PBE+D3(BJ) gives the P_Se defect (site 1 of 2) in gamma-GaSe (doped at 1 in 14, biaxially strained by +2% in the (0001) plane) an a-axis length of 3.855 Å, a lattice parameter c of 22.96 Å, a doped-site bond distance d_avg, averaged over the 3 nearest neighbours of 2.352 Å and a relative change in mean atomic volume of -2.028 %.
PBE+D3(BJ) gives the Bi_Pb defect (site 2 of 2) in lead tin iodide Pb2SnI6 (P3m1, #156) (substitution level 1/8) an a-axis length of 4.557 Å, a lattice parameter c of 20.77 Å, a doped-site bond distance d_avg, averaged over the 6 nearest neighbours of 3.188 Å and a relative change in mean atomic volume of 0.327 %.
r2SCAN gives the Br_Se defect (next to 3 Bi) in a sheet of Bi3SbSe3Te3 (substitution level 1/6) an a-axis length of 4.371 Å, a b-axis length of 7.395 Å, a separation of the outermost nuclei along the surface normal of 7.320 Å, a doped-site bond distance d_avg, averaged over the 3 nearest neighbours of 3.085 Å and a per-atom area change ΔA/A0 of 2.925 %.
PBEsol predicts that the Ge_B defect in w-BN (P63mc, #186) (substitution level 1/18) has an a-axis length of 2.577 Å, a lattice parameter c of 4.290 Å, a doped-site bond distance d_avg, averaged over the 4 nearest neighbours of 1.814 Å and a relative change in mean atomic volume of 4.819 %.
PBEsol predicts that the cadmium indium oxide CdIn2O4 (I41/amd, #141) has an a-axis length of 6.512 Å and a lattice parameter c of 9.207 Å.
r2SCAN gives the Si_Ge defect in GeC7 (P-43m, #215) (substitution level 1/8) an a-axis length of 3.847 Å, a doped-site bond distance d_avg, averaged over the 4 nearest neighbours of 1.757 Å and a relative change in mean atomic volume of -0.518 %.
PBEsol predicts that the Cl_I defect in Ta2Se8I (I422, #97) (substitution level 1/4) has an a-axis length of 9.364 Å, a lattice parameter c of 12.75 Å, a doped-site bond distance d_avg, averaged over the 4 nearest neighbours of 3.078 Å and a relative change in mean atomic volume of -1.135 %.
PBE gives the C_N defect (site 2 of 4) in indium gallium nitride InGa5N6 (R3, #146) (substitution level 1/12) an a-axis length of 5.687 Å, a lattice parameter c of 16.10 Å, a doped-site bond distance d_avg, averaged over the 4 nearest neighbours of 2.020 Å and a relative change in mean atomic volume of 0.816 %.